Simulation summary

Rh4Cu2B3 (Amm2)
functional: r²SCAN
density of states at the Fermi level: 0.28 per eV per atom

HfTiP (Pnma)
functional: r²SCAN
density of states at the Fermi level: 0.72 per eV per atom

Ca2MgPd3Ga4 (P-4m2)
functional: r²SCAN
density of states at the Fermi level: 0.52 per eV per atom

Ba2AgZn3Al4 (P-4m2)
functional: r²SCAN
density of states at the Fermi level: 0.48 per eV per atom

La6IrP2S3 (C2/m)
functional: r2SCAN+rVV10
density of states at the Fermi level: 0.46 per eV per atom

YbRuIrSi2 (I-4m2)
functional: r²SCAN
density of states at the Fermi level: 0.82 per eV per atom

CaZnAl (Pnma)
functional: r²SCAN
density of states at the Fermi level: 0.45 per eV per atom

CuAg2Zn6 (Cmmm)
functional: r²SCAN
density of states at the Fermi level: 0.25 per eV per atom

SrPtSbO6 (P312)
functional: r²SCAN
density of states at the Fermi level: 0.56 per eV per atom

Zr3Bi2Sb (Cmcm)
functional: r2SCAN+rVV10
density of states at the Fermi level: 0.56 per eV per atom

Nb2Mn4Zn3C3 (C2/c)
functional: r²SCAN
density of states at the Fermi level: 0.33 per eV per atom

La2Rh3Ir (R-3m)
functional: r²SCAN
density of states at the Fermi level: 0.39 per eV per atom